Within r²SCAN+rVV10, a Br atom (in Br3Ti; bonded to Ti) of reacted TiBr4 (split into Br3Ti (on O and Ru) and Br (on Ru)) on Ru(0001)-(2×2) with 0.25 ML of O in hcp sites (coverage 0.99 per nm²) (remark: other products may be lower) is found to have a Br–Ti bond length of 2.39 Å and a z coordinate relative to the highest non-hydrogen atom of the slab without adsorbate of 3.6 Å.

A Br atom (in Br4Ti; bonded to Ti, and to Mo of the surface; one of 2 alike) of reacted TiBr4 (split into Br2Ti (on Mo) and 2 × Br (on Mo)) on clean Mo(110) surface (coverage 0.89 per nm²) was studied in r²SCAN+rVV10 (remark: other products may be lower), where its Br–Ti bond length equals 2.52 Å, its d(Br–Mo_surf) equals 2.69 Å and its z coordinate relative to the highest non-hydrogen atom of the slab without adsorbate equals 2.8 Å.